[SevenNet-l3i5 (machine-learned potential)] V2Zr2C3N (R-3m, no. 166): bulk modulus B = 249 GPa
[PET-MAD-S 1.6 (machine-learned potential)] Rb2Cd2SbBi (P4mm): bulk modulus B = 20 GPa